Calculated properties

According to DD-r2SCANH with spin-orbit coupling, Tl2TiO3 (Pnma) has a minimum direct energy gap less the fundamental gap with the dielectric-dependent hybrid DD-r²SCANH of 0.13 eV.

At the DFT-LDA level, pyrite-type zinc diselenide (Pa-3, #205) shows a bulk modulus B of 75 GPa.

At the r²SCAN level, a dilute Bi solute in CoIr8 (I4/mmm) shows a Bi solution energy E_sol of 2.42 eV, a solution enthalpy ΔH_sol of Bi at the solid solubility limit of 2.50 eV and a change in supercell volume due to one Bi atom of 8.9 Å3.

At the r²SCAN level, Ga7MoSi8O28 (P1, #1) shows an average volume per atom of 11.0 Å³/atom.

According to r²SCAN, La4TaN5 (I4, #79) has a ΔE_f of -1.50 eV per atom.

At the r²SCAN level, HfCuGe (Pnma, #62) shows a ΔE_f of -0.55 eV per atom.

Experimentally, B (Pnnm) has a band gap of 2.1 eV (γ (orthorhombic)). At the HSE level, boron (Pnnm, #58) shows a theoretical band gap of 2.21 eV.

According to r²SCAN, pyroxene SrCoGe2O6 has a theoretical band gap of 1.56 eV.

According to r²SCAN, CaLaGa3O7 (P21, #4) has an optical permittivity ε_opt of 3.45, a lowest Γ-point optical vibrational wavenumber of 29 1/cm and a highest phonon frequency at Γ with the non-analytical term correction of 790 1/cm.

According to r²SCAN, Al32N (P-43m) (no spin) has a density ρ of 2.81 g cm⁻³, a cohesive energy E_c of 3.66 eV per atom and a DOS at the Fermi level of 0.333 per eV per atom.

At the the study of adsorption in the RPA (on RPBE's orbitals and r2SCAN+rVV10's structures) level, a (110)-oriented surface of In2SnSe (I-42d, #122) (sites: 1) shows a hydrogen adsorption energy in the random phase approximation of 0.63 eV.

At the DD-r2SCANH level, C4P2F12 (P21/c) shows a minimum direct energy gap less the fundamental gap with the dielectric-dependent hybrid DD-r²SCANH of 0.00 eV.

At the r2SCAN+U level, a (01-1)-oriented surface of Li3NiMn3O8 (P-1, #2) shows a H adsorption energy at an anion site of -0.71 eV.

According to r²SCAN, MoMn3Ni12 (Im-3m, #229) has a ΔE_f of -0.15 eV per atom.

At the HSE06 with spin-orbit coupling level, scandium(III) telluride (Fddd, #70) shows an offset of the lowest direct bandgap above the fundamental bandgap (HSE06 hybrid functional with spin–orbit interaction) of 0.00 eV and an E_g(HSE06) − E_g(HSE06+SOC) of 0.35 eV.

According to r²SCAN, a (211)-oriented surface of perovskite-type TmRh3B has a surface energy of 2.47 J/m².

At the r2SCAN0 level, Sr3Al2O6 (R32) shows an average volume per atom of 15.2 Å³/atom.

In the lab, MgF2 (P42/mnm) shows a formation enthalpy of -3.82 eV/atom (298 K). At the r²SCAN level, magnesium fluoride (Pa-3, #205) shows a ΔE_f of -3.78 eV per atom.

According to r2SCAN+rVV10, La6GaSi2 (P-62m, #189) has a ΔE_f of -0.57 eV per atom.

According to HSE, AgMg2InS4 (Pmn21, #31) has a theoretical band gap of 2.87 eV.

At the r2SCANh level, Al32C16TeSe7S8 (I-4, #82) shows a theoretical band gap of 2.30 eV.

At the RPBE level, a (010)-oriented surface of CuSn2As3 (Cc, #9) shows a WF of 4.52 eV.

According to r2SCAN+rVV10, orthorhombic palladium diselenide has an exfoliation energy (E_exf) of 26.6 meV Å⁻² and an exfoliation energy without dispersion correction of 9.44 meV Å⁻².

At the r2SCAN+rVV10 level, the (110) surface of Ca3NF3 (Pm-3m) shows a surface energy of 0.96 J/m².